Computed values

At the r2SCAN meta-GGA level, Fe3Ni in P4/mmm shows a site moments (Ni) of 0.96 μB.

At the r2SCAN+rVV10 level, AgOsOCl4 in P-1 shows a site moments (Ag) of 0.11 μB.

At the r2SCAN meta-GGA level, Pu3PO3 in R-3 shows a site moments (Pu) of 4.27 μB, a site moments (P) of -0.16 μB and a site moments (O) of -0.05 μB.

According to r2SCAN meta-GGA, Ag3Fe(CN)6 in P-31m has a site moments (Fe) of 0.85 μB.

According to r2SCAN meta-GGA, LiEu2IrO6 in P21/c has a site moments (Eu) of 6.14 μB and a site moments (Ir) of -0.98 μB.

According to r2SCAN+U, Pu7SiCl12 in R-3 has a site moments (Si) of -0.18 μB.

According to r2SCAN meta-GGA, Ti2Cr3Co in R-3m has a site moments (Ti) of -0.27 μB and a site moments (Co) of 1.13 μB.

According to r2SCAN+rVV10, RbLi2PuBr6 in R3 has a site moments (Pu) of 4.81 μB.